{"compound": "single O vacancy near where Al2O3 meets the As-terminated (001) face of In0.5Ga0.5As", "system": "4.6 Å into the amorphous Al2O3 from interface 2, the lower As-terminated (001) face of In0.5Ga0.5As against Al2O3, at a site bonded to 3 Al, Fermi level at the VBM of In0.5Ga0.5As, against O2 molecules", "method": "DFT-HSE06", "remark": "one site in one model; not checked against measurements", "formation energy, charge state 0 [eV]": 6.31}